Simulation summary

β-MoSi2 (P6222, hexagonal), Ar interstitial defect by HSE06 (remark: this charge state isn't settled) → nearest-neighbor Ar-Mo distance (charge state +2) 2.20 Å, nearest-neighbor Ar-Si distance (charge state 0) 2.25 Å, nearest-neighbor Ar-Si distance (charge state -2) 2.33 Å